Computed values

According to DD-r2SCAN, Zr on Si's site next to interstitial H in α-quartz SiO2 (P3221) (in its lowest form at each charge) (remark: not checked against measurements) has a trap level E_t − E_v (+/-) of 6.66 eV, a pressure coefficient of ε(+1/-1) − E_V of 41 meV/GPa and a pressure coefficient of E_C − ε(+1/-1) of 88 meV/GPa.
According to r2SCAN+rVV10, the removal of one surface atom as Ru(g) on F-adsorbed Ru(10-10) (θ = 1.1 F/nm², initially adsorbate-free surface) (0.92 nm² supercell) (remark: not checked against measurements; an upper bound; its electronic state is in doubt; r2SCAN+rVV10's magnetism here may be an artefact) has a minimum removal energy over the sites sampled, any ligands coming from the surface of 7.91 eV.
At the RPBE//r2SCAN+rVV10 level, the reaction WF5* → WF4* + F* (further dissociation; following WF6 → WF5* + F*; the grafted W is bonded to four Al of the surface) on uncovered Al(111) surface (1.10 nm² supercell) (remark: not checked against measurements; the initial surface has a lower form; the starting surface has a lower form) shows a ΔE_rxn of -0.40 eV.
According to harmonic transition-state theory on r2SCAN+rVV10//rev-vdW-DF2, CH3CHCH2N(CH3)CH3* → CH3CHCHN(CH3)CH3* + H* on Al/Cu-terminated θ-CuAl2(101) (remark: the same calculation in rev-vdW-DF2 missed its lab check on barriers) has a log10 k_fwd (s⁻¹) at 200 °C of 4.8, a log10 k_fwd (s⁻¹) at 300 °C of 6.5, a log10 k_fwd (s⁻¹) at 400 °C of 7.7 and a log10(k_rev/s⁻¹) at 300 °C, per site at unit coverages of 7.2.